With HSE06+D3(BJ), we obtain for H2Hg2O3 (P-3m1) (on the lattice of H2Cd2O3) a lowest zone-centre optic mode frequency (negative when imaginary) of -232.4 cm^-1.

With HSEsol, we obtain for Pd5CdP (P4/mmm) (on the lattice of Pd5GaP) a calculated band-gap energy of 0.00 eV.

Calculations on Ag2CuSbSe4 (I-4) with rev-vdW-DF2 yield a calculated band-gap energy of 0.00 eV.

Calculations on Al3CoSi2Y3 (P-62m) with WC yield a formation energy of -0.77 eV/atom.